Simulation summary

With r²SCAN, we obtain for an O atom (bonded to 1 In, 1 Ga and 1 Zn; 3.29 Å from the defect) at interstitial H (charge +1; as a hydroxyl; nearest metals Ga at 2.5 Å, Ga at 2.6 Å, Ga at 2.7 Å, In at 2.8 Å and Zn at 2.8 Å) in amorphous InGaZnO4 (cooled at 270 K/ps) (remark: such values missed their lab check; a learned potential made the glass) a ¹⁷O C_Q of 4.04 MHz and an EFG tensor asymmetry of 0.81.